Calculated properties

| formula | symmetry | functional | lowest optical vibration [cm⁻¹] | highest vibration at Γ, with the longitudinal shift [cm⁻¹] | total width of the hyperbolic ranges [cm⁻¹] | lowest polar vibration [cm⁻¹] |
|---|---|---|---|---|---|---|
| Mg3MoO6 | R-3 | r²SCAN+rVV10 | 113 | 836 | 343 | 113 |